Computed values

DFT (LDA) run on Mg2Te3Zn (space group Cc, No. 9), (010) surface, slab thickness = 20.1 Å finished: calculated band gap = 1.88 eV